We ran ωB97X-D3(BJ) on the gas-phase ligand exchange Rh(Me-amd)(CO)2 + Al(CH3)3 → Rh(CH3)(CO)2 + Al(Me-amd)(CH3)2 (Me-amd: N,N'-dimethylacetamidinate) and found that its TS entropy at 298 K and 1 bar relative to separated reactants (singlet pathway, step 1 of 2) is -206.5 J/(mol K) and its ΔE_ZPE (separated reactants → transition state of singlet step 1 of 2) is 7.8 kJ/mol.
When the gas-phase ligand-exchange reaction RhCl3 + Ga(CH3)3 → Rh(CH3)Cl2 + Ga(CH3)2Cl is calculated with ωB97X-D3(BJ) (remark: a ground state's spin is unsure), the TS entropy at 298 K and 1 bar relative to separated reactants (singlet pathway, step 2 of 2) is -195.0 J/(mol K) and the ΔE_ZPE (separated reactants → transition state of singlet step 2 of 2) is 9.3 kJ/mol.
We ran ωB97X-D3(BJ) on the gas-phase ligand exchange Ti(N(CH3)2)2Cl2 + SiH2Cl2 → Ti(N(CH3)2)Cl3 + SiH2ClN(CH3)2 and found that its TS entropy at 298 K and 1 bar relative to separated reactants (singlet pathway, step 1 of 2) is -196.8 J/(mol K) and its ΔE_ZPE (separated reactants → transition state of singlet step 1 of 2) is 5.0 kJ/mol.
When Ir(C2H4)(acac) + CH4 → IrH(C2H4)(acac)(CH3) (gas phase, oxidative addition) (acac: acetylacetonate) is calculated with ωB97X-D3(BJ), the TS entropy at 298 K and 1 bar relative to separated reactants (singlet pathway, step 2 of 2) is -144.5 J/(mol K) and the ΔE_ZPE (separated reactants → transition state of singlet step 2 of 2) is 1.8 kJ/mol.
We ran ωB97X-D3(BJ) on the gas-phase insertion MoHCp(CO)3 + SiF2 → Mo(SiHF2)Cp(CO)3 and found that its ΔS‡ for the singlet path at 298 K and a pressure of 1 bar, referenced to separated reactants is -168.5 J/(mol K) and its zero-point energy correction to the transition-state enthalpy relative to separated reactants, singlet pathway is 2.9 kJ/mol.
When the gas-phase protolysis Mo(CH2CHCH2)4 + HI → Mo(CH2CHCH2)3I + CH3CHCH2 is calculated with ωB97X-D3(BJ), the TS entropy at 298 K and 1 bar relative to separated reactants (singlet pathway, step 1 of 2) is -128.1 J/(mol K) and the ΔE_ZPE (separated reactants → transition state of singlet step 1 of 2) is 1.4 kJ/mol.